Calculated properties

DFT-r2SCAN run on SrTi2O5 in Cmcm finished: optical dielectric constant = 5.22, ionic dielectric constant = 60.6, refractive index (RI) = 2.28, refractive index anisotropy (Δn) = 0.071, below-gap reflectance = 0.153, optical polarizability = 13.6 Å³ per formula unit
DFT-r2SCAN run on marcasite-type RuTe2 finished: optical dielectric constant = 17.7, ionic dielectric constant = 6.33, refractive index (RI) = 4.21, refractive index anisotropy (Δn) = 0.434, below-gap reflectance = 0.379, optical polarizability = 14.0 Å³ per formula unit
DFT-HSE06 run on Pt3ZnO6 in #65 finished: optical dielectric constant = 8.06, refractive index (RI) = 2.84, refractive index anisotropy (Δn) = 0.421, below-gap reflectance = 0.230, optical polarizability = 18.8 Å³ per formula unit
r2SCAN and r2SCAN+rVV10 run on ZnCaBaAs2 in #36 finished: optical dielectric constant = 9.62, ionic dielectric constant = 7.83, refractive index (RI) = 3.10, refractive index anisotropy (Δn) = 0.042, below-gap reflectance = 0.263, optical polarizability = 23.3 Å³ per formula unit
DFT-HSE06 run on NaCu2NbS4 in Ama2 finished: optical dielectric constant = 4.45, refractive index (RI) = 2.11, refractive index anisotropy (Δn) = 0.257, below-gap reflectance = 0.127, optical polarizability = 24.4 Å³ per formula unit
r2SCAN and r2SCAN+rVV10 run on Al(OH)2Br·2H2O in #15 finished: optical dielectric constant = 2.44, ionic dielectric constant = 2.47, refractive index (RI) = 1.56, refractive index anisotropy (Δn) = 0.058, below-gap reflectance = 0.048, optical polarizability = 9.98 Å³ per formula unit
DFT-HSE06 run on NaSiBO4 in #173 finished: optical dielectric constant = 2.49, refractive index (RI) = 1.58, refractive index anisotropy (Δn) = 0.007, below-gap reflectance = 0.050, optical polarizability = 5.68 Å³ per formula unit [measured: NaSiBO4 (isometric): refractive index = 1.572 (at 589 nm)]
DFT-HSE06 run on Cd2P2Se6 in #148 finished: optical dielectric constant = 6.73, refractive index (RI) = 2.59, refractive index anisotropy (Δn) = 0.463, below-gap reflectance = 0.197, optical polarizability = 38.9 Å³ per formula unit
r2SCAN and r2SCAN+rVV10 run on Zr2Se3S3 in #6 finished: optical dielectric constant = 7.91, ionic dielectric constant = 3.00, refractive index (RI) = 2.81, refractive index anisotropy (Δn) = 0.741, below-gap reflectance = 0.226, optical polarizability = 30.5 Å³ per formula unit
DFT-HSE06 run on BiHP4O12 in #2 finished: optical dielectric constant = 2.76, refractive index (RI) = 1.66, refractive index anisotropy (Δn) = 0.042, below-gap reflectance = 0.062, optical polarizability = 20.3 Å³ per formula unit
DFT-r2SCAN run on rock-salt GaN in Fm-3m finished: optical dielectric constant = 7.30, ionic dielectric constant = 45.2, refractive index (RI) = 2.70, refractive index anisotropy (Δn) = 0.000, below-gap reflectance = 0.211, optical polarizability = 3.03 Å³ per formula unit [measured: GaN (P63mc): electronic permittivity = 5.35; GaN (wurtzite, P63mc): refractive index = 2.33 (visible range)]
DFT-HSE06 run on Ag5LaBa2S6 in #12 finished: optical dielectric constant = 5.98, refractive index (RI) = 2.44, refractive index anisotropy (Δn) = 0.064, below-gap reflectance = 0.176, optical polarizability = 50.0 Å³ per formula unit